First-principles data

At the DFT-PBEsol level, VNbN2 (11-20) (space group #187) (5.7 Å thick film) shows a vacuum work function of 4.06 eV.
According to DFT-PBE, the (001) surface of CoPtNi (space group P2/m) (12.8 Å film) has a vacuum work function of 5.01 eV.